Q: What does r2SCAN give for Ti3BiTe in P21/m?
A: The elastic stiffness constant C46 is 1.6 GPa.